Simulation summary

HSE06 predicts that Co6PtPd (Cm) has a calculated bandgap energy of 0.0 eV. r²SCAN gives Ba$_4$CaTe$_5$ (R$\bar{3}$m) (+1.5% biaxial strain in the (0001) plane) a calculated bandgap energy of 1.9 eV. LDA gives Al$_6$Si$_5$ (R$\bar{3}$c) (at 10 GPa) a calculated bandgap energy of 0.4 eV. PBEsol gives NbBi$_6$O$_{12}$ (R$\bar{3}$) a calculated bandgap energy of 0.0 eV.